First-principles data

crystal; space group; case; method; remark; result
C-type Y₂O₃; -; Y-site Zn (ZnY), charge +2, spin 3/2, on the Y site with 6 O at a mean 2.28 Å, about C3 symmetry, nucleus: Y with 6 O at 2.20 to 2.39 Å, 2.39 Å from the atom with the most spin, mean of 3 alike; HSE06; "a lower, rearranged state exists; the ground state is unsure; the isotropic part lacks core polarization"; "smallest-magnitude principal component of A(⁸⁹Y) 1.51 MHz; intermediate-magnitude principal value of the ⁸⁹Y hyperfine tensor 2.61 MHz; ⁸⁹Y HFC principal value (largest in magnitude) 2.69 MHz"
monoclinic HfO₂; -; Hf-site Sn neighboring Hf-site Si (SnHf–SiHf), lowest-energy configuration for each charge state; DD-r2SCAN; not checked against measurements; "trap level E_t − E_v (+1/0) 1.21 eV; d(E_T − E_V)/dp, +1/0 level -2 meV/GPa; linear pressure coefficient of E_CBM − ε(+1/0) 9 meV/GPa"
Hf diffusion along the (11-22)[1-100] symmetric tilt grain boundary in hcp Ru; -; -; PBEsol; the same calculation in r2SCAN missed its lab check; "energy difference between substitutional Hf and the most stable state of Hf there 0.00 eV; energy of the Hf_Ru–v_Ru pair above the most favourable Hf configuration there 1.80 eV"
gas-phase ligand exchange Ti(N(CH3)2)3Cp + SiH2Cl2 → Ti(N(CH3)2)2CpCl + SiH2ClN(CH3)2; -; -; r2SCAN-D4//ωB97X-D3(BJ); not checked against measurements; enthalpy of the singlet transition state relative to the separated reactants at 298 K 26.3 kJ/mol
wurtzite AlN; -; Al-site Mg neighboring Al-site Hf (MgAl–HfAl), charge +1, spin 1/2, about Cs symmetry, nucleus: Al with 4 N at 1.89 to 1.90 Å, 2.85 Å from the atom with the most spin; r2SCAN on HSE06 geometries; the isotropic part lacks core polarization; "²⁷Al isotropic hyperfine coupling constant 6.90 MHz; axial part b of the aluminum-27 hyperfine interaction (A∥ = A_iso + 2b) 0.40 MHz"
gaseous MnH(CO)4; -; name: tetracarbonylhydridomanganese; CCSD(T)//ωB97X-D3(BJ); not checked against measurements; "vertical ionisation energy (VIE) 8.85 eV; vertical first electron affinity 1.96 eV; AEA 2.34 eV; VDE of the anion 2.58 eV"
Fe_B in free-standing monolayer h-BN; -; -; r2SCAN+rVV10 + spin-orbit coupling; such values missed their lab check; "trap level E_t − E_v (+1/0) -0.22 eV; CTL (+1/0) w.r.t. vacuum -6.26 eV; trap level E_t − E_v (0/−1) 3.33 eV; CTL (0/-1) w.r.t. vacuum -2.71 eV"
Hf; P63/mmc; C trapped at a vacancy, C next to 6 Hf, including the vacancy's formation, C taken from CH4 with release of H2; PBEsol on rescaled r2SCAN geometries; "not checked against measurements; a site further from the vacancy may bind it more"; "solution energy without ZPE correction 1.91 eV; energy of dissolution (r2SCAN ZPVE included) 1.36 eV"
amorphous oxide of In and Zn in the atomic ratio 1:2; -; "O atom (bonded to 1 In and 3 Zn; 3.50 Å from the defect) at an O vacancy (charge +2; the missing O was bonded to 5 Zn; nearest metals Zn at 2.0 Å, Zn at 2.1 Å, Zn at 2.1 Å, Zn at 2.5 Å and Zn at 2.5 Å)"; r2SCAN; "such values missed their lab check; a learned potential made the glass; includes a lasting rearrangement of the glass"; "C_Q(¹⁷O) 1.82 MHz; quadrupolar asymmetry 0.64"
Al; Fm-3m, cubic; substitutional Ru impurity (RuAl); RPBE on r2SCAN geometries; not checked against measurements; dissolution energy of Ru, referenced to bulk Ru -1.54 eV
Na substituted at the Ti position in non-crystalline Ti₃₈B₂₅N₃₇; -; mean of the per-site values; r2SCAN; "not checked against measurements; a learned potential made the glass; some hops don't start from their lowest state; only 1 site gave a value; sites were chosen for an easy hop of the host's atom"; "binding energy to a neighboring Ti vacancy (positive = attractive) 0.08 eV; energy barrier for hopping into an adjacent Ti vacancy 0.14 eV; relative activation energy for vacancy hopping vs Ti (barrier difference less binding) -1.52 eV"
SiH₂Cl₂(ads) → SiHCl₂(ads) + H(ads) on acac-precovered (2.6 nm⁻²) Co/Si-terminated CoSi(100); -; 1.56 nm² cell, acac: acetylacetonate; harmonic transition-state theory on r2SCAN+rVV10//rev-vdW-DF2; "the same calculation in rev-vdW-DF2 missed its lab check on clean surfaces' barriers; any barrier to entering the layer is left out; the slab's lower magnetic state isn't used"; log10 of the reactive sticking probability at 300 °C, assuming no blocking by the layer -0.2
amorphous multicomponent oxide with In, Ga and Zn cations in a mole ratio of 2:3:1; -; "Ga atom (bonded to 4 O; 3.11 Å from the defect) at interstitial H (charge -1; as H on metal; nearest metals In at 1.7 Å, In at 3.0 Å, Ga at 3.1 Å, Ga at 3.3 Å and Ga at 3.6 Å)"; r2SCAN; "such values missed their lab check; a learned potential made the glass; usually not the lowest form at this charge"; "⁷¹Ga quadrupole coupling C_Q (eQV_zz/h) 14.3 MHz; quadrupolar asymmetry 0.81"
wurtzite GaN; P63mc; Ca on Ga's site next to Mn on Ga's site, charge -1, spin 2, about Cs symmetry; DD-PBE0 on HSE06 geometries; -; "net unpaired spin on all calcium atoms combined 0.00 electrons; net unpaired spin on all gallium atoms combined 0.11 electrons; net unpaired spin on all manganese atoms combined 3.73 electrons; net unpaired spin on all nitrogen atoms combined 0.15 electrons"
hydroxylated (0001) slab of hexagonal La₂O₃ (OH coverage: 10.0 nm⁻²); -; "surface O atom (bonded to H and 3 La, and to Hf of the adsorbate; donating an H bond to N; 0.2 Å below the adsorbate-free surface's top heavy atom) beside the adsorbed product of the step O-Hf(NEtMe)3* + H2O → O-Hf(NEtMe)2(OH)* + HNEtMe (earlier: Hf(NEtMe)4 binds at O-H and loses NEtMe as HNEtMe), coverage 0.83 × 10¹⁴ cm⁻²"; PBEsol ΔSCF on r2SCAN+rVV10 geometries; "its lab check passed, but had no case like this; one of several forms of this termination; the surface is metastable, as it has a lower form; the product may have lower forms; a little less sure, as it converged slowly"; O 1s BE (vs. E_vac of the adsorbate-free surface, one-point calibration to experiment) 533.91 eV
alpha-Ga₂O₃; R-3c, rhombohedral; Ga-site Rh (RhGa); r2SCAN with HSE06 band edges; -; "E_ZPL (electron capture, initial charge +1) 2.72 eV; reorganisation energy λ for electron capture by a centre of charge +1 0.73 eV; ⟨ħω⟩ (e⁻ capture, initial q = +1) 72 meV; lower bound on the electron–phonon coupling strength (Huang–Rhys S) for electron capture at defect charge +1 10.2; classical CC-diagram barrier to nonradiative electron trapping by a defect of charge +1 1.35 eV; emission FWHM at 300 K for electron capture in charge state +1 0.57 eV"
ZrSiO₄; I4₁/amd, tetragonal; H interstitial neighboring Zr-site Y (Hᵢ–Y_Zr), charge -1, spin 1/2, about C1 symmetry, nucleus: Y with 8 O at 2.22 to 2.50 Å, part of the defect, 3.74 Å from the atom with the most spin; r2SCAN on HSE06 geometries; this charge is never the stable one; N↑ − N↓ in the atom's Voronoi cell 0.001 electrons
α-Al₂O₃; R-3c, rhombohedral; Al-site Y neighboring O-site C (YAl–CO), charge 0, spin 1, about C1 symmetry, nucleus: Y with 5 O at 2.06 to 2.33 Å and 1 C at 2.35 Å, part of the defect, 2.35 Å from the atom with the most spin; PBEsol on HSE06 geometries; the isotropic part lacks core polarization; "⁸⁹Y isotropic hyperfine coupling constant -29.4 MHz; Y-89 axial HFCC b (A∥ = a_iso + 2b) -5.06 MHz"
amorphous Sc2O3; -; one He atom, at one cell's lowest site, centred 2.06 Å from the nearest atom of the undisturbed glass, closest contact He to Sc 2.29 Å; PBE0-D3(BJ) on r2SCAN+rVV10 geometries; "not checked against measurements; a learned potential made the glass"; binding energy of the dissolved species in the host (free gas as zero, negative if bound) 0.48 eV
gas-phase dissociation TeCl(NEt2) → Te(NEt2) + Cl; -; -; r2SCAN-D4//ωB97X-D3(BJ); not checked against measurements; bond dissociation energy at 0 K 2.72 eV
gaseous Sn(OtBu); -; name: (tert-butoxo)tin; G0W0@ωB97X-D3(BJ)//ωB97X-D3(BJ); not checked against measurements; "binding energy of occupied level 7 counted down from the HOMO, degenerate levels counted once 12.4 eV; binding energy of occupied level 8 counted down from the HOMO, degenerate levels counted once 13.1 eV; binding energy of occupied level 9 counted down from the HOMO, degenerate levels counted once 13.6 eV; binding energy of occupied level 10 counted down from the HOMO, degenerate levels counted once 14.1 eV; binding energy of occupied level 11 counted down from the HOMO, degenerate levels counted once 14.3 eV; binding energy of occupied level 12 counted down from the HOMO, degenerate levels counted once 15.4 eV"
inward diffusion of B at the Si-terminated NiSi2(111) surface; -; 2.0 B atoms/nm², from its most stable site on the surface to that up to 2.58 Å deep; rev-vdW-DF2; "not checked against measurements; a lower route may have been missed; the saddle leads to a state with a displaced host atom"; E_a (overall, without ZPE) 0.80 eV
amorphous SiO2 with 4.1 OH per nm²; -; those unreacted O-H bonds that were held in place (3 per cell) around the step O-SiHCl2* + H2O → O-SiHCl(OH)* + HCl (earlier: SiHCl3 binds at O-H and loses Cl as HCl), 1.5 nm² cell; finite-field PBEsol; "not checked against measurements; one small patch, and a learned potential made the glass; each bond is taken as a local mode"; total IR int. of their str. modes (before step, out-of-plane E-field) 58 km/mol
amorphous oxide of In and Ga in the atomic ratio 1:1; -; "O atom (bonded to 1 In and 2 Ga; 2.99 Å from the defect) at an O vacancy holding one H (charge -1; as H on metal; the missing O was bonded to 3 In and 1 Ga; nearest metals In at 1.6 Å, Ga at 1.7 Å, In at 2.4 Å, In at 2.4 Å and Ga at 3.6 Å)"; r2SCAN; "not checked against measurements; a learned potential made the glass; metals trap two of the electrons, and in HSE06 such forms are almost never as stable as charge +1; without the cell's charged background, about 0.2 eV higher per unit of positive charge; with the core hole its sign may differ"; "initial-state O 1s core-level shift (CLS) from the mean O binding energy in the defect-free film 0.33 eV; ΔE_B(O 1s, initial state) with respect to the same site in the defect-free cell -0.03 eV"
pre-reaction complex of the gas-phase ligand exchange HfHI₃ + AlH₃ → HfH₂I₂ + AlH₂I; -; S = 0; ωB97X-D3(BJ); -; "r(Al–I) for the bond made in the reaction 4.34 Å; Mayer bond order for the aluminum–iodine bond established in the course of the reaction 0.00"
amorphous In-Zn oxide (In:Zn = 1:5); -; "O atom (neighbours Zn at 2.08 Å (which has 4 O), In at 2.08 Å (5 O), In at 2.15 Å (4 O), In at 2.25 Å (5 O); 3.57 Å from the defect) at an O vacancy holding one H (charge 0; as H on metal; the missing O was bonded to 1 In and 3 Zn; nearest metals Zn at 1.9 Å, Zn at 2.2 Å, Zn at 2.2 Å, In at 2.7 Å and Zn at 3.1 Å)"; r2SCAN; "a learned potential made the glass; it may ionize in a larger cell; this form is never the stable one in HSE06"; "s contribution to the local spin moment in the PAW sphere 0.006 electrons; p contribution to the atom's net spin in its projector augmented-wave (PAW) sphere 0.058 electrons"
O_i defect in amorphous Ga-Zn oxide, cation ratio Ga:Zn = 1:2; -; at a site where it rests at charge 0 as a peroxide ion, with O bonded to Ga at 1.97 Å, Zn at 2.29 Å, and O bonded to Zn at 2.05 Å, Ga at 2.11 Å, Zn at 2.21 Å; DD-PBE0; "a learned potential made the glass; not checked against measurements, and a related check on crystals missed; a single hole may be bound too weakly; one site in one model"; "trap depth E_c − E_t (0/−1) 1.00 eV; trap depth E_c − E_t (−1/−2) 2.29 eV; trap level E_t − E_v (0/−1) 3.01 eV; trap level E_t − E_v (−1/−2) 1.72 eV"
Cu3Sn; Pmmn; cleavage on the (010) plane, D0a structure, axes b < c < a, cut between atomic planes 2.14 Å apart, with Cu and Sn outermost on both sides; r2SCAN; -; "cleavage stress σ at an opening of 1.05 Å (unrelaxed) 11.5 GPa; cleavage stress σ at an opening of 1.4 Å (unrelaxed) 6.86 GPa; cleavage stress σ at an opening of 1.9 Å (unrelaxed) 3.33 GPa; cleavage stress σ at an opening of 2.6 Å (unrelaxed) 1.39 GPa; cleavage stress σ at an opening of 3.6 Å (unrelaxed) 0.39 GPa"
the reaction Rh(hfac)(CO)2* + O* → Rh(CF3C(O)CC(CF3)O)(CO)2* + OH* on Rh(211) precovered with 5.6 O per nm²; -; 1.78 nm² cell, hfac: hexafluoroacetylacetonate; r2SCAN+rVV10//rev-vdW-DF2; "the same calculation in rev-vdW-DF2 missed its lab check on clean surfaces' barriers; the slab's lower magnetic state isn't used; it binds differently on the clean surface; the clean surface's cell may differ in width"; ΔE_TS relative to the clean surface (gas-phase reference for both) 2.60 eV
Si(100)-2×1 saturated with one NH₂ and one H per dimer (NH₂ groups aligned on one side of the row); -; "band of the C-H stretch of CH2 bonded to C and N (the higher in wavenumber of 2 such; 3 modes per cell) at the reacting site after the step N-H* + Hf(NEtMe)4 → N-Hf(NEtMe)3* + HNEtMe, slab model with a cell area of 1.2 nm²"; rev-vdW-DF2; the product may have lower forms; intensity-weighted harmonic frequency ΣI_iω_i/ΣI_i 2921 1/cm
bare monoclinic ZrO2(-111); -; etch step ClF3(g) → ClF2 (on 1 O) + F (on 1 Zr) (ClF3 breaking its Cl-F bond), 1.33 nm² cell; HSE06-D3(BJ)//r2SCAN+rVV10; "not checked against measurements; a barrierless path may exist; other bonds change too"; "reaction barrier relative to the initial structure of the pathway 0.07 eV; E(TS) − E(separated reactants) -1.28 eV; reverse activation energy 0.18 eV; effective activation energy E_a,eff (greatest rise from any state to any later state) 0.10 eV"
Ni(iPr-dad)2 adsorbed on Al-terminated Ni2Al3(10-11); -; iPr-dad: 1,4-diisopropyl-1,4-diazabutadiene; optB88-vdW//rev-vdW-DF2; the same calculation in rev-vdW-DF2 missed its lab check; "energy of adsorption (negative = exothermic) -2.77 eV; formation energy referenced to solid Ni and gas-phase CH₄, NH₃ and H₂ 12.64 eV"